Computed values

Compound, Space group, Theory, Formation energy [eV atom⁻¹]
triclinic Ba31KN32PTi7, "P1, No. 1", r2SCANh, -0.98
Mg3BiN, Pm-3m, DFT (r2SCAN), -0.64
tetragonal BiInTa8, "I4mm, No. 107", r2SCAN+rVV10, 0.04
orthorhombic AsInNi3, "Pbcm, No. 57", DFT (r2SCAN), -0.21